Formula, Space group, Case, observed, Functional, Remark, Calculated energy gap [eV]
Mg4RhCd, P4/mmm, -, -, SCAN+rVV10, -, 0.00
CaCdCu4, #216, -, -, vdW-DF3-opt2, -, 0.00
NaCu3O2, #3, -, -, HISS, -, 3.09
Na2Pt3Te4, #69, -, -, r²SCAN, -, 0.00
Ba2Lu2O5, P4/mmm, -, -, vdW-DF-cx, -, 1.94
B2 MnPd, Pm-3m, "+2.4% biaxial strain in the (001) plane, other dimensions held", "unstrained MnPd (P4/mmm): band gap 0 eV (metallic, no gap)", HSE, not the ground state, 0.00
HfNbCN, #187, -, -, r²SCAN, -, 0.00
Pb3HgSe2Te2, #156, -, -, HSE, -, 1.16
ZnYGaSe2STe, #1, constrained to the ZnInGaSe2STe lattice, -, optB88-vdW, -, 1.53
Sc6NiRu2Ir3, C2/m, +1% uniaxial strain along [010], -, HSE, -, 0.00
ordered In0.5Ga0.25Al0.25P, #8, -, "In0.5Ga0.25Al0.25P (alloy, F-43m): band gap 2.25 eV (disordered alloy, at direct-indirect crossover composition)", HSE, -, 1.95
Rb2SnH6, #225, -, -, r²SCAN+SOC, -, 1.89